Simulation summary

| crystal | case | method | remark | mean IE of the two faces [eV] | depth of the conduction band minimum below the vacuum level, averaged over both faces [eV] | calculated band gap (counting any surface states) [eV] |
|---|---|---|---|---|---|---|
| slab model of the tetragonal HfO2 (110) surface (P42/nmc, free-standing, 2 cation layers) | orientation given for a 3.6 × 3.6 × 5.2 Å bulk cell, each surface carrying 2 adsorbed H2O per 26 Å² | r²SCAN+rVV10 | not checked against measurements; sensitive to the arrangement of H; the k-mesh can miss a band edge | 5.55 | 0.71 | 4.8 |
| unsupported 5-cation-layer ZrO2 (-111) slab cleaved from the monoclinic P21/c phase | zero adsorbate coverage | one-shot HSE06 on r²SCAN+rVV10 orbitals and geometries | not checked against measurements; the k-mesh can miss a band edge | 7.59 | 2.48 | 5.1 |